DFT results

Task: estimate the PBEsol on HSE06 geometries result for the oxygen–iron complex (O$_{N}$–Fe$_{Ga}$) in wurtzite GaN (P6$_{3}$mc, hexagonal) (defect charge 0, total spin 2, approximate point group Cs).
Answer: net spin magnetization summed over all Fe sites 3.44 electrons, net spin magnetization summed over all Ga sites 0.10 electrons, net spin magnetization summed over all N sites 0.40 electrons and net spin magnetization summed over all O sites 0.06 electrons